{"compound": "4H-carborundum", "system": "polytype 4H, h site of the C sublattice", "method": "PBEsol", "C self-force constant along the softest principal axis [eV/Å²]": 23.9, "on-site force constant of C along the intermediate principal axis [eV/Å²]": 24.5, "on-site spring constant k_max of carbon in the direction of greatest stiffness [eV/Å²]": 24.5}
{"compound": "ZB gallium monoarsenide", "system": "carbon atom occupying a gallium lattice site, defect charge of -1", "method": "r2SCAN", "isotropic on-site force constant of C [eV/Å²]": 7.9}
{"compound": "wurtzite AlN", "space_group": "P63mc", "system": "C on Al's site, charge -1, C relaxed off the site", "method": "r2SCAN", "C self-force constant along the softest principal axis [eV/Å²]": 16.4, "on-site force constant of C along the intermediate principal axis [eV/Å²]": 18.6, "on-site spring constant k_max of carbon in the direction of greatest stiffness [eV/Å²]": 22.4}
{"compound": "cubic boron nitride", "system": "carbon atom occupying a nitrogen lattice site, defect charge of -1", "method": "PBEsol", "isotropic on-site force constant of C [eV/Å²]": 44.2}
{"compound": "cubic BAs", "space_group": "F-43m", "system": "C on B's site, neutral, 1 unpaired electron", "method": "r2SCAN", "remark": "rough, as its electronic state depends on the k-points; sensitive to a small gap between the defect's levels", "C self-force constant along the softest principal axis [eV/Å²]": 12.8, "on-site force constant of C along the intermediate principal axis [eV/Å²]": 12.8, "on-site spring constant k_max of carbon in the direction of greatest stiffness [eV/Å²]": 15.0}